DFT results

## Ge1 Mg2 Se4 (I-42m)
DFT-LDA results
remark: without LO-TO splitting
top optical phonon: 293 cm-1